Task: estimate the r2SCAN result for Os4Sr7O19 [C2/m, No. 12] (at 600 K).
Answer: frequency at which the normalised accumulated lattice thermal conductivity for 100 nm crystallites reaches 50% 54 1/cm and frequency at which the normalised accumulated lattice thermal conductivity for 100 nm crystallites reaches 90% 268 1/cm